- Hf2Te (C2/m): r²SCAN volume 24.0 Å³/atom
- Hg11Cd12CoO24 (C2/m): r²SCAN (remark: the magnetic order is undecided) largest atomic moment 2.26 μB, magnetisation 0.04 T, lead of parallel spins over the best other order 0.0 meV per magnetic atom